Simulation summary

[r2SCAN] barite-type CaSO4 (space group Pnma): nearest neighbours (S–O) = 1.46 Å, nearest neighbours (Ca–O) = 2.31 Å
[r2SCAN+U] BaCo2F6 (space group P-31m): volume = 16 Å³ per atom